compound	space group	functional	remark	excess enthalpy over a mechanical mixture of I-42m BeZn3Te4 and I-42m BeZn3S4 [meV atom⁻¹]
monoclinic BeZn3Te2S2	C2, monoclinic	r2SCAN+D3(BJ)	doubtful: it includes the strain energy of another functional's geometry	42.72